Computed values

| Formula | Case | Functional | Remark | Incident He ion energy E<sub>i</sub> at which T<sub>max</sub> reaches the recoil threshold [eV] | Incident Ne ion energy E<sub>i</sub> at which T<sub>max</sub> reaches the recoil threshold [eV] | Incident Ar ion energy E<sub>i</sub> at which T<sub>max</sub> reaches the recoil threshold [eV] | Incident Kr ion energy E<sub>i</sub> at which T<sub>max</sub> reaches the recoil threshold [eV] | Incident Xe ion energy E<sub>i</sub> at which T<sub>max</sub> reaches the recoil threshold [eV] | Electron beam energy at the knock-on threshold [keV] |
|---|---|---|---|---|---|---|---|---|---|
| bare diamond(100), with symmetric dimers (2×1) | recoil ejection of C from the surface, kick along the outward normal to the outermost C, 3 C-C bonds to the surface, 1.01 nm² cell at 0 K | r2SCAN molecular dynamics | this method missed its lab check on differences between elements' cohesive energies; from the kinematics of one elastic head-on hit from behind, so not a sputtering threshold | 16.9 | 13.5 | 17.8 | 28.9 | 41.2 | 65.2 |
| clean Ru(10-10) | recoil ejection of Ru from the surface, kick along the outward normal to the outermost Ru, 8 Ru-Ru bonds to the surface, 0.92 nm² cell at 0 K | r2SCAN molecular dynamics | this method missed its lab check on differences between elements' cohesive energies; r2SCAN probably overstates the slab's magnetism; from the kinematics of one elastic head-on hit from behind, so not a sputtering threshold | 54.4 | 14.4 | 9.81 | 8.04 | 8.11 | 287 |
| (2×1)-reconstructed germanium (100) surface with one chlorine atom bonded to each dimer atom | recoil ejection of Cl from the surface, kick 25° from the outward normal at a random open azimuth to the outermost Cl, which has 1 Cl-Ge bond to the surface, 1.28 nm² cell at 0 K | r2SCAN molecular dynamics | this method missed its lab check on differences between elements' cohesive energies; from the kinematics of one elastic head-on hit from behind, so not a sputtering threshold | 12.3 | 4.83 | 4.49 | 5.35 | 6.68 | 67.7 |
| bare alpha-Al<sub>2</sub>O<sub>3</sub>(0001) | recoil ejection of O from the surface, O bound to the surface by 3 O-Al bonds and 0.14 Å lower than the top atom of the slab, kicked 50° off the outward normal along a random unobstructed azimuth, 1.37 nm² lateral cell, 0 K | r2SCAN molecular dynamics | not checked against measurements; from the kinematics of one elastic head-on hit from behind, so not a sputtering threshold | 22.5 | 14.6 | 17.7 | 26.8 | 37.3 | 96.2 |
| fluorinated monoclinic ZrO<sub>2</sub>(001) with a bridging-F coverage of 7.5 nm⁻² | recoil ejection of O from the surface, O knocked outward at 0° to the surface normal, starting 1.75 Å below the highest atom, 3 O-Zr bonds to the substrate, 1.07 nm² supercell at 0 K | r2SCAN molecular dynamics | not checked against measurements; from the kinematics of one elastic head-on hit from behind, so not a sputtering threshold | 18.7 | 12.1 | 14.6 | 22.2 | 30.9 | 80.8 |
| surface of amorphous InGaZnO<sub>4</sub>, initially bare, with 3.4 HBr per nm² added | recoil ejection of Br from the surface, outermost Br atom with 1 Br-In bond to the surface, recoil along the outward surface normal, 1.16 nm² cell, 0 K | r2SCAN molecular dynamics | not checked against measurements; the fragment may still share charge with the slab where its flight was stopped; a learned potential made the glass; from the kinematics of one elastic head-on hit from behind, so not a sputtering threshold | 24.6 | 6.95 | 5.04 | 4.48 | 4.76 | 143 |
| tungsten (110) (clean starting surface, added oxygen coverage 10.6 nm⁻²) | recoil ejection of W from the surface, W pushed directly away from the surface along its normal, 10 W-W and 3 W-O bonds holding it, 1.16 Å beneath the uppermost atom, 0.85 nm² cell at 0 K | r2SCAN molecular dynamics | this method missed its lab check on differences between elements' cohesive energies; the free atom's calculated spin isn't the real one's; it probably has to squeeze past another atom; from the kinematics of one elastic head-on hit from behind, so not a sputtering threshold | 210 | 49.1 | 29.8 | 20.3 | 18.0 | 815 |